Computed values

Task: estimate the r²SCAN+rVV10 with HSE06 band edges result for rhombohedral RbPrSe<sub>2</sub>(10-11) with a tetragonal BaTe<sub>3</sub>(100) overlayer, lattice match 2 (remark: 4f levels left out).
Answer: valence band offset of BaTe<sub>3</sub> with respect to RbPrSe<sub>2</sub> 0.495 eV and conduction band offset of BaTe<sub>3</sub> with respect to RbPrSe<sub>2</sub> -0.637 eV

Q: What does r²SCAN+rVV10 with HSE06 band edges give for cubic Si(100) with a tetragonal BiOF(001) overlayer?
A: The valence band offset of BiOF with respect to Si is -3.59 eV and the conduction band offset of BiOF with respect to Si is -0.506 eV.

Task: estimate the r²SCAN+rVV10 with HSE06 band edges result for tetragonal Ba<sub>2</sub>PbO<sub>4</sub>(001) with a hexagonal CdS(10-10) overlayer.
Answer: valence band offset of CdS with respect to Ba<sub>2</sub>PbO<sub>4</sub> 0.557 eV and conduction band offset of CdS with respect to Ba<sub>2</sub>PbO<sub>4</sub> 0.339 eV

Task: estimate the r²SCAN+rVV10 with HSE06 band edges result for tetragonal BaTiO<sub>3</sub>(110) with an orthorhombic V<sub>2</sub>MoO<sub>8</sub>(010) overlayer.
Answer: valence band offset of V<sub>2</sub>MoO<sub>8</sub> with respect to BaTiO<sub>3</sub> 0.159 eV and conduction band offset of V<sub>2</sub>MoO<sub>8</sub> with respect to BaTiO<sub>3</sub> -1.18 eV

Task: estimate the r²SCAN+rVV10 with HSE06 band edges result for tetragonal PrSF(001) with a tetragonal MgF<sub>2</sub>(100) overlayer (remark: 4f levels left out).
Answer: valence band offset of MgF<sub>2</sub> with respect to PrSF -4.73 eV and conduction band offset of MgF<sub>2</sub> with respect to PrSF 2.82 eV

Q: What does r²SCAN+rVV10 with HSE06 band edges give for P63/m Si3N4(0001) on F-43m BeSe(111)B, fit 2?
A: The valence band offset of Si<sub>3</sub>N<sub>4</sub> with respect to BeSe is 0.0203 eV and the conduction band offset of Si<sub>3</sub>N<sub>4</sub> with respect to BeSe is 2.48 eV.

Task: estimate the r²SCAN+rVV10 with HSE06 band edges result for tetragonal AgYTe<sub>2</sub>(001) with a tetragonal ZrO<sub>2</sub>(001) overlayer.
Answer: valence band offset of ZrO<sub>2</sub> with respect to AgYTe<sub>2</sub> -3.98 eV and conduction band offset of ZrO<sub>2</sub> with respect to AgYTe<sub>2</sub> 0.277 eV

Q: What does r²SCAN+rVV10 with HSE06 band edges give for monoclinic LaNbO<sub>4</sub>(010) with a tetragonal BaMoO<sub>4</sub>(112) overlayer?
A: The valence band offset of BaMoO<sub>4</sub> with respect to LaNbO<sub>4</sub> is -0.517 eV and the conduction band offset of BaMoO<sub>4</sub> with respect to LaNbO<sub>4</sub> is -0.253 eV.